Simulation summary

| compound | space group | system | functional | remark | result |
|---|---|---|---|---|---|
| aluminum nitride | - | Ca-for-Al substitution complexed with a B-for-Al substitution, q = -1 | r²SCAN | such values missed their lab check | initial-state ΔBE(N 1s) vs. defect-free crystal (single atom at r = 1.1 Å from defect center) -0.74 eV; initial-state ΔBE(N 1s) vs. defect-free crystal (single atom at r = 2.2 Å from defect center) -1.30 eV; mean initial-state N 1s binding energy shift of 2 atoms at 2.6 Å from the defect centre, relative to the pristine crystal 0.23 eV; mean initial-state N 1s binding energy shift of 2 atoms at 3.0 Å from the defect centre, relative to the pristine crystal -1.56 eV; initial-state ΔBE(N 1s) vs. defect-free crystal (single atom at r = 3.6 Å from defect center) -1.10 eV |
| beta-Si3N4 | P63/m | Hf on Si's site next to P on Si's site, charge +1 | r²SCAN | such values missed their lab check | initial-state ΔBE(N 1s) vs. defect-free crystal (single atom at r = 0.9 Å from defect center) 0.82 eV; initial-state ΔBE(N 1s) vs. defect-free crystal (single atom at r = 2.2 Å from defect center) 0.13 eV; mean initial-state N 1s binding energy shift of 2 atoms at 2.4 Å from the defect centre, relative to the pristine crystal 1.46 eV; initial-state ΔBE(Si 2p) vs. defect-free crystal (single atom at r = 2.6 Å from defect center) 0.72 eV; initial-state ΔBE(N 1s) vs. defect-free crystal (single atom at r = 3.0 Å from defect center) 1.20 eV; mean initial-state N 1s binding energy shift of 2 atoms at 3.1 Å from the defect centre, relative to the pristine crystal -0.22 eV |
| hexagonal boron nitride | - | Si-for-B substitution complexed with a Be-for-B substitution, experimental lattice constants, q = 0 | r²SCAN | such values missed their lab check | initial-state ΔBE(N 1s) vs. defect-free crystal (single atom at r = 0.9 Å from defect center) -1.35 eV; N 1s binding energy shift from the defect-free crystal in the initial-state approximation, for one atom 2.0 Å from the defect centre (lower value of 2 site types at this distance) -1.50 eV; N 1s BE shift vs. defect-free bulk in the initial-state approximation (single atom 2.0 Å from the defect centre, higher-valued of 2 environments at this distance) -0.05 eV; initial-state ΔBE(N 1s) vs. defect-free crystal (single atom at r = 2.7 Å from defect center) 1.83 eV; N 1s binding energy shift from the defect-free crystal in the initial-state approximation, for one atom 2.8 Å from the defect centre (lower value of 2 site types at this distance) -1.81 eV; N 1s BE shift vs. defect-free bulk in the initial-state approximation (single atom 2.8 Å from the defect centre, higher-valued of 2 environments at this distance) 0.04 eV |
| wurtzite GaN | P63mc | Be on Ga's site next to P on N's site, charge +1 | r²SCAN | such values missed their lab check | initial-state ΔBE(N 1s) vs. defect-free crystal (single atom at r = 5.2 Å from defect center) 0.70 eV |